{"compound": "Hf2ZrVN4", "space_group": "Pmm2, #25", "method": "PET-MAD-S 1.6 (machine-learned potential)", "shear modulus (Hill average) [GPa]": 171.2, "Young's modulus (Hill average) [GPa]": 418.1, "Poisson's ratio (Hill average)": 0.221, "longitudinal speed of sound in a polycrystal [km/s]": 6.748, "transverse speed of sound in a polycrystal [km/s]": 4.039, "elastic Debye temperature [K]": 598.7}
{"compound": "Na4GaI5", "space_group": "I4/m, #87", "method": "HSE06 hybrid DFT", "calculated smallest direct gap [eV]": 3.389, "hole mass (harmonic mean over directions) [m_e]": 0.537}
{"compound": "KPbIrH6", "space_group": "P3m1, #156", "method": "r2SCAN meta-GGA", "volume [Å³ per atom]": 13.2}
{"compound": "CsLiMnTe2", "space_group": "I-4m2, #119", "system": "biaxial ε_∥ = +0.8%, (001) plane", "method": "HSE06 hybrid DFT", "remark": "not the ground state", "calculated band gap [eV]": 2.26}
{"compound": "Ga2AlP2As", "space_group": "Imm2", "system": "+1% biaxial strain in the (010) plane", "method": "r2SCAN meta-GGA", "remark": "without LO-TO splitting", "highest zone-center phonon frequency [cm⁻¹]": 429}
{"compound": "Ta2TiWC3", "space_group": "R3m, #160", "method": "r2SCAN meta-GGA", "density of states within about 0.2 eV of the Fermi level [states/eV per atom]": 0.449}
{"compound": "ReSSe", "space_group": "C2/m, #12", "method": "optPBE-vdW", "volume [Å³ per atom]": 19.4}
{"compound": "AlBNAs", "space_group": "R3m, #160", "system": "biaxial ε_∥ = -3%, (11-20) plane", "method": "r2SCAN meta-GGA", "volume [Å³ per atom]": 11.8}